vdW-DF-C09 gives Pt3AuBi8 in No. 148 a density of states within about 0.4 eV of the Fermi level of 0.408 states/eV per atom.